Computed values

cubic indium oxide, Ni on the In site (NiIn), charge 0, spin 1/2, on the In site with 6 O at a mean 2.18 Å, about Ci symmetry by HSE → spin population summed over all In atoms 0.01 electrons, spin population summed over all Ni atoms 1.01 electrons, spin population summed over all O atoms -0.03 electrons